Task: estimate the DFT (r2SCAN) result for the (100) facet of Zn$_{6}$Ag$_{5}$Au (C2/m) (t$_{film}$ = 6.8 Å).
Answer: calculated energy gap 0.00 eV

Task: estimate the HISS+SOC result for the (010) facet of Te (P2$_{1}$2$_{1}$2$_{1}$) (t$_{film}$ = 4.2 Å).
Answer: calculated energy gap 1.08 eV
When bulk Te (P3121) is measured, the band gap is 0.33 eV (0 K).